First-principles data

amorphous In-Ga-Zn-O (In:Ga:Zn = 3:2:1), In atom (with a share of the trapped electrons; neighbours O at 2.18, 2.21, 2.23 and 2.32 Å; nearest metal In at 3.19 Å; 1.69 Å from the defect) at an O vacancy (charge 0; the missing O was bonded to 3 In; nearest metals In at 1.7 Å, In at 2.0 Å, In at 2.3 Å, Ga at 3.0 Å and Ga at 3.5 Å) by r2SCAN meta-GGA (remark: a learned potential made the glass) => increase in s-electron count within the atomic sphere relative to the same atom without the defect 0.14
amorphous gallium-zinc oxide (5:1 Ga:Zn), Ga atom (with a share of the trapped electrons; neighbours O at 1.95, 1.96, 2.00 and 2.05 Å; nearest metal Ga at 2.46 Å; 1.81 Å from the defect) at an O vacancy (charge 0; the missing O was bonded to 3 Ga and 1 Zn; nearest metals Ga at 1.6 Å, Ga at 1.8 Å, Ga at 2.1 Å, Zn at 2.7 Å and Ga at 3.5 Å) by r2SCAN meta-GGA (remark: a learned potential made the glass) => increase in s-electron count within the atomic sphere relative to the same atom without the defect 0.08
amorphous indium-gallium oxide (3:1 In:Ga), Ga atom (with a share of the trapped electrons; neighbours O at 1.88, 1.90 and 1.95 Å; nearest metal In at 2.61 Å; 2.33 Å from the defect) at interstitial H (charge -1; as a hydroxyl; nearest metals Ga at 2.3 Å, In at 2.4 Å, Ga at 2.6 Å, In at 2.6 Å and In at 3.4 Å) by r2SCAN meta-GGA (remark: a learned potential made the glass; it may ionize in a larger cell; metals trap two of the electrons, and in HSE06 such forms are almost never as stable as charge +1) => increase in s-electron count within the atomic sphere relative to the same atom without the defect 0.17
amorphous indium-gallium oxide (1:1 In:Ga), In atom (with a share of the trapped electrons; neighbours O at 2.11, 2.16, 2.19 and 2.44 Å; nearest metal Ga at 2.57 Å; 1.87 Å from the defect) at an O vacancy with one H 2.4 Å away (charge -1; as H on metal; the missing O was bonded to 1 In and 2 Ga; the metals nearest to the vacant site are Ga at 1.3 Å, In at 1.9 Å, Ga at 2.2 Å, Ga at 3.6 Å and In at 3.6 Å) by r2SCAN meta-GGA (remark: a learned potential made the glass; metals trap two of the electrons, and in HSE06 such forms are almost never as stable as charge +1) => increase in s-electron count within the atomic sphere relative to the same atom without the defect 0.14
amorphous gallium-zinc oxide (1:2 Ga:Zn), Ga atom (with a share of the trapped electrons; neighbours O at 1.89, 1.93 and 1.96 Å; nearest metal Ga at 2.52 Å; 1.64 Å from the defect) at an O vacancy with one H 2.8 Å away (charge -1; as H on metal; the missing O was bonded to 3 Ga; the metals nearest to the vacant site are Ga at 1.5 Å, Ga at 1.6 Å, Ga at 2.5 Å, Zn at 3.3 Å and Zn at 3.7 Å) by r2SCAN meta-GGA (remark: a learned potential made the glass; metals trap two of the electrons, and in HSE06 such forms are almost never as stable as charge +1) => increase in s-electron count within the atomic sphere relative to the same atom without the defect 0.10
amorphous InGaZnO4 generated with a cooling rate of 3 K/ps, In atom (with a share of the trapped electrons; neighbours O at 2.20, 2.27, 2.28, 2.29 and 2.41 Å; nearest metal Ga at 2.86 Å; 1.78 Å from the defect) at an O vacancy with one H 2.3 Å away (charge -1; as H on metal; the missing O was bonded to 2 In and 1 Ga; the metals nearest to the vacant site are Ga at 1.4 Å, In at 1.8 Å, In at 2.2 Å, Ga at 3.3 Å and Zn at 3.5 Å) by r2SCAN meta-GGA (remark: a learned potential made the glass; metals trap two of the electrons, and in HSE06 such forms are almost never as stable as charge +1) => increase in s-electron count within the atomic sphere relative to the same atom without the defect 0.09
amorphous indium-zinc oxide (1:2 In:Zn), In atom (with a share of the trapped electrons; neighbours O at 2.18, 2.18 and 2.24 Å; nearest metal Zn at 2.56 Å; 1.91 Å from the defect) at an O vacancy holding one H (charge -1; as H on metal; the missing O was bonded to 2 In and 2 Zn; nearest metals Zn at 1.9 Å, In at 1.9 Å, Zn at 2.4 Å, In at 2.6 Å and Zn at 3.0 Å) by r2SCAN meta-GGA (remark: a learned potential made the glass; it may ionize in a larger cell; metals trap two of the electrons, and in HSE06 such forms are almost never as stable as charge +1) => increase in s-electron count within the atomic sphere relative to the same atom without the defect 0.23
amorphous In-Ga-Zn-O (In:Ga:Zn = 1:2:1), In atom (with a share of the trapped electrons; neighbours O at 2.12 and 2.40 Å; nearest metal Zn at 3.06 Å; 2.96 Å from the defect) at interstitial H (charge -1; as a hydroxyl; nearest metals Ga at 2.4 Å, Zn at 2.6 Å, In at 3.0 Å, Ga at 3.1 Å and Ga at 3.5 Å) by r2SCAN meta-GGA (remark: a learned potential made the glass; it may ionize in a larger cell; metals trap two of the electrons, and in HSE06 such forms are almost never as stable as charge +1) => increase in s-electron count within the atomic sphere relative to the same atom without the defect 0.35